Simulation summary

r²SCAN with semicore states run on amorphous InGaZnO4, O atom (bonded to 2 In, 1 Ga and 1 Zn at 1.93 to 2.22 Å), defect-free, quenched sample 8 (remark: such values missed their lab check; a learned potential made the glass) finished: quadrupole coupling C_Q of ¹⁷O = -2.93 MHz